DFT results

Zr2MoTc [Fm-3m] | PBEsol | formation energy -0.14 eV per atom
Hg2AsP3 [#4] | r2SCAN+rVV10 | formation energy 0.03 eV per atom
Na2Pt3P [R-3m] | r2SCAN | formation energy -0.58 eV per atom
Ba3O2 [#129] | rev-vdW-DF2 | formation energy -2.13 eV per atom
CdZnSe2 [#122] | HSE06 | formation energy -0.81 eV per atom
Cu2Ta3NbO11 [Cc] | r2SCAN+U | formation energy -2.67 eV per atom
Tl2Zn3Se4 [#26] | r2SCAN | formation energy -0.63 eV per atom
Rb2MgGeTe4 [#5] | r2SCAN+rVV10 | formation energy -0.82 eV per atom
Ba2Hf2Ge3O12 [I41/acd] | r2SCAN | formation energy -2.71 eV per atom
LiAu2Tl [#51] | r2SCAN | formation energy -0.23 eV per atom
Zn3Be2S5 [P21] | HSE06 | formation energy -1.04 eV per atom
CsAgAuTaTe4 [#40] | r2SCAN | formation energy -0.56 eV per atom